Computed values

1. Mg2La2Ag3AuAl2 in C2: r2SCAN heat of formation -0.4 eV atom⁻¹
2. Ca₃SiO in Imma, no. 74: LDA heat of formation -1.7 eV atom⁻¹
3. Zn₂GeSiBiSb₃ in P1, no. 1: r²SCAN+SOC (remark: doubtful: it includes the strain energy of another functional's geometry) heat of formation 0.0 eV atom⁻¹
4. CaSnSe₂ in R3̄m, no. 166: MS-B86bl heat of formation -1.1 eV atom⁻¹